Computed values

According to DFT (r2SCAN), the NiHf$_{6}$Sb$_{2}$ (11$\bar{2}$0) surface (No. 189) (terminated by 2 Hf, with NiSb$_{2}$ beneath) has a work function of 3.3 eV.
At the DFT (r2SCAN) level, the BiAg$_{2}$S$_{3}$ ($\bar{1}$21) surface (No. 2) (terminated by 3 S, with Ag$_{4}$Bi$_{2}$ beneath) shows a surface energy of 0.3 J/m².
According to hybrid DFT (HSE06), the (110) face of MgP$_{2}$O$_{6}$ (magnesium metaphosphate) (No. 15) (O-terminated, with MgO beneath, from the bulk band edges) has an electron affinity of 0.8 eV.
According to DFT (r2SCAN), the Ca$_{9}$Ge$_{3}$N$_{2}$ (0001) surface (No. 164) (Ge-terminated, with 3 Ca beneath) has a tensile surface stress averaged over directions of 0.4 N/m.